Simulation summary

## Ge2Na2NiO6 [Fdd2]
PBE+U results
ΔHf: -2.0 eV/atom

## Al2NbRh4Ti [Pmm2]
PBE results
remark: doubtful: it includes the strain energy of another functional's geometry
ΔHf: -0.6 eV/atom

## GeNi6Si2 [P-62m]
MACE-MPA-0 (machine-learned potential) results
ΔHf: -0.5 eV/atom

## AlIn2Sb3 [P-3m1]
PBE results
ΔHf: 0.0 eV/atom

## CHf5N5Zr [Cm]
PBEsol results
ΔHf: -1.8 eV/atom

## CrF6RbTl [Imma]
PBE+U results
ΔHf: -2.7 eV/atom

## MoS8W3 [P-6m2]
LDA results
remark: doubtful: it includes the strain energy of another functional's geometry
ΔHf: -1.0 eV/atom

## B2HfV [Pmc21]
PET-MAD-S 1.6 (machine-learned potential) results
ΔHf: -0.8 eV/atom

## Ge3Se8Sn [P-4]
WC results
remark: doubtful: it includes the strain energy of another functional's geometry
ΔHf: -0.2 eV/atom

## Al5As2P3 [R3m]
TPSS results
remark: doubtful: it includes the strain energy of another functional's geometry
ΔHf: -0.6 eV/atom

## KLaRu2Se6 [P4/mmm]
PBEsol results
remark: doubtful: it includes the strain energy of another functional's geometry
ΔHf: -0.6 eV/atom

## GePdW [P4/nmm]
rev-vdW-DF2 results
ΔHf: 0.1 eV/atom

## AlGa2LuO6 [Cm]
MACE-MPA-0+D3(BJ) (machine-learned potential) results
ΔHf: -2.8 eV/atom

## SeTe3W2 [Imm2], ordering with Imm2 symmetry, 29% of pairs unlike
r2SCAN+rVV10 results
remark: doubtful: it includes the strain energy of another functional's geometry
ΔHf: -0.2 eV/atom

## Nb2SSe3 [P-3m1]
PBE+D3(BJ) results
ΔHf: -0.9 eV/atom

## CSiTaV [R3m]
PET-OMAD-S (machine-learned potential) results
ΔHf: -0.5 eV/atom